When a neutral vacant cadmium site (Va_Cd) in monoclinic Ag1 Cd1 K1 S2 [P2/c, no. 13] (30 atoms per supercell, pure elements as reference) is calculated with HSE06, the formation enthalpy is 2.75 eV.
We ran r2SCAN-L on a neutral Al-on-In antisite in InAl2BN4 [P-42m] (32-atom cell, from the pure elements) (remark: doubtful: it includes the strain energy of another functional's geometry) and found that its formation enthalpy is -3.93 eV.
When a neutral vacant copper site (Va_Cu) (next to 8 Cu and 4 Rh) in tetragonal Cu6 Pd1 Rh1 [P4/mmm, no. 123] (32 atoms per supercell, pure elements as reference) is calculated with r²SCAN, the formation enthalpy is 1.52 eV.
When a neutral O vacancy (site 3 of 3) in Sr2Zn3O5 [Immm] (50-atom cell, from the pure elements) is calculated with r2SCAN+D3(BJ)-ATM, the formation enthalpy is 4.41 eV.
We ran r2SCAN+SOC on a neutral vacant platinum site (Va_Pt) (site 3 of 4) in tetragonal Bi1 Hf2 Pt9 [P4/mmm, no. 123] (24 atoms per supercell, pure elements as reference) (remark: doubtful: it includes the strain energy of another functional's geometry) and found that its formation enthalpy is 1.95 eV.
We ran r2SCAN+D3(BJ)+SOC on a neutral ruthenium-on-germanium antisite (Ru_Ge) in orthorhombic C1 Ge1 Ru2 Y1 [Cmcm, no. 63] (30 atoms per supercell, pure elements as reference) (remark: doubtful: it includes the strain energy of another functional's geometry) and found that its formation enthalpy is 1.44 eV.
We ran r2SCAN+rVV10 on a neutral Fe-on-Nb antisite (site 1 of 5) in Nb14WFe [P4/mmm] (32-atom cell, from the pure elements) (remark: doubtful: it includes the strain energy of another functional's geometry) and found that its formation enthalpy is 0.88 eV.
We ran GGA-PBEsol on a neutral calcium-on-indium antisite (Ca_In) in cubic Ca1 Cu4 In1 [F-43m, no. 216] (24 atoms per supercell, pure elements as reference) and found that its formation enthalpy is 0.75 eV.
When the neutral hydrogen interstitial (H_i) in tetragonal O4 Sr1 Te1 [I4_1/a, no. 88] (24 atoms per supercell, pure elements as reference) is calculated with HSE06, the formation enthalpy is 0.39 eV.
When a neutral vacant indium site (Va_In) (site 2 of 2) in tetragonal In3 Pt1 Ti12 [P4/mmm, no. 123] (32 atoms per supercell, pure elements as reference) is calculated with MS-PBEl (remark: doubtful: it includes the strain energy of another functional's geometry), the formation enthalpy is 3.69 eV.
When a neutral vacant oxygen site (Va_O) in tetragonal Cu2 O4 Sc1 [I4_1/a, no. 88] (28 atoms per supercell, pure elements as reference) is calculated with GGA-PBEsol (remark: doubtful), the formation enthalpy is 1.89 eV.
We ran r2SCAN+D3(BJ)-ATM on a neutral vacant arsenic site (Va_As) (site 2 of 6) in monoclinic Al4 As6 Ga1 In1 [Cm, no. 8] (36 atoms per supercell, pure elements as reference) and found that its formation enthalpy is 3.86 eV.
When a neutral Ge vacancy (next to 2 Ge and 2 Sn) in SnGe3 [Cmcm] (32-atom cell, Ge-rich) is calculated with HSE06 (remark: doubtful: it includes the strain energy of another functional's geometry), the formation enthalpy is 2.27 eV.
When a neutral Sc-on-Y antisite in YScSe2 [P-3m1] (36-atom cell, from the pure elements) is calculated with r2SCAN+SOC (remark: doubtful: it includes the strain energy of another functional's geometry), the formation enthalpy is 0.41 eV.
We ran PET-OMat-S (machine-learned potential) on a neutral calcium-on-strontium antisite (Ca_Sr) in hexagonal As4 Ca3 P2 Sr3 [P-62m, no. 189] (36 atoms per supercell, pure elements as reference) and found that its formation enthalpy is -0.03 eV.
When a neutral phosphorus-on-arsenic antisite (P_As) in hexagonal ordered TaAs0.4P0.6 [P-6m2, no. 187] (30 atoms per supercell, pure elements as reference) is calculated with HSE06 (remark: doubtful: it includes the strain energy of another functional's geometry), the formation enthalpy is -0.64 eV.